Calculated properties

## Ti4O3N (Pm-3m)
DFT (r2SCAN) results
magnetic moment: 0.03 μB per atom

## orthorhombic TiIrGe (No. 62)
DFT (r2SCAN) results
volume: 15.2 Å³ per atom

## monoclinic Sc3IrC4 (No. 12)
DFT (r2SCAN) results
density: 6.71 g/cm³
energy above competing phases: -23 meV/atom
cohesive energy: 6.83 eV/atom
states at Fermi level: 0.17 per eV per atom

## monoclinic RhSnS (No. 14)
DFT (r2SCAN) results
volume: 18.8 Å³ per atom

## ThAl4C4 (I4/m)
DFT (r2SCAN) results
shear modulus: 113 GPa
Young's modulus: 279 GPa

## monoclinic SrLaMnNbO6 (No. 7)
r²SCAN, with HSE06's ε∞ results
highest vibration at Γ, with the longitudinal shift: 724 cm⁻¹
static birefringence: 0.22

## orthorhombic Y2Pt (No. 62)
the bands' velocities (r²SCAN, with PBEsol's spin-orbit correction) results
plasma energy in r2SCAN: 2.12 eV

## cubic Pt3Ga7 (No. 229)
anisotropic Eliashberg theory in r²SCAN results
superconducting temperature by anisotropic Eliashberg theory in r2SCAN: 0.0 K